Calculated properties

Ba₃Tb₄O₉ (space group R32) by DFT-r2SCAN => volume 17.3 Å³ per atom
BaZrN2 (space group P4/nmm) by DFT-HSE06 => volume 18.1 Å³ per atom